Simulation summary

monoclinic CoCuP2O7 [C2], at 8 GPa / r²SCAN (remark: doubtful: the run may have ended in a false, metastable or unconverged electronic or spin state) / largest on-site spin moment: 2.772 Bohr magnetons
tetragonal ZnPt2CaSi [P4/nmm] / HSE06 / ΔH_f: -0.96 eV atom⁻¹